- amorphous InGaZnO₄ generated with a cooling rate of 3 K/ps, O atom (bonded to 2 In and 1 Zn; 3.70 Å from the defect) at an O vacancy (charge 0; the missing O was bonded to 2 In and 1 Ga; nearest metals Ga at 1.6 Å, In at 1.8 Å, In at 2.4 Å, Ga at 3.3 Å and Zn at 3.4 Å): r2SCAN (remark: not checked against measurements; a learned potential made the glass; with the core hole its sign may differ) initial-state O 1s binding-energy shift (relative to its element's mean in the defect-free film) -0.44 eV, initial-state O 1s binding-energy shift (relative to the same atom without the defect) 0.01 eV